Mg7Sc (space group I4/mmm) | HSE06 | electronic density of states near the Fermi level (within about 0.4 eV): 0.440 states/eV per atom
AgCa$_3$Mg$_2$ (space group C2/m), neutral hydrogen interstitial (H$_{i}$), 36-atom host supercell | HSE12 | electronic density of states near the Fermi level (within about 0.4 eV): 0.564 states/eV per atom